First-principles data

According to HSE06@PBE, triclinic SnSiGeO6 in P1 (-4.5% biaxial strain in the (001) plane, other dimensions held) has a calculated E_gap of 4.93 eV.

At the DFT (r2SCAN) level, tetragonal Ba2ZrSnO6 in P4/mmm (+1% uniaxial strain along [100]) shows a c lattice constant of 8.283 Å, a D_calc of 6.603 g/cm3, an average distance from each atom to its closest neighbor of 2.246 Å, a minimum first-shell distance around Ba of 2.918 Å, a largest Ba–ligand distance in the first coordination shell of 2.979 Å and a mean transverse normal strain of -0.217 %.

According to hybrid DFT (HSE06), an isolated sheet of WMoTe4 has an electron affinity (EA) of 3.47 eV.

At the GFN1-xTB (tight binding) level, SnGe in F-43m shows a volume per atom of 28.3 Å3/atom.

According to GFN1-xTB (tight binding), orthorhombic SiGe in Ama2 (+0.8% uniaxial strain along [100]) has a calculated smallest direct gap of 0.321 eV.

At the DFT-PBEsol level, rhombohedral CoPtSi2Ge2 in R-3m shows a density of states at the Fermi energy of 0.234 states/eV per atom.

At the DFT (LDA) level, tetragonal InPbSe2 in P4/mmm (on the lattice of InPbS2) shows an electronic DOS in a window of about ±0.2 eV centered on the Fermi energy of 0.304 states/eV per atom and a Fermi-surface average of vF of 6.188 10⁵ m/s.

At the DFT (r2SCAN) level, monoclinic Ba4Pb3CrO12 in P2/m shows a calculated band gap on the k-point mesh, which may exceed the true gap (0 if below 0.1 eV) of 0.00 eV.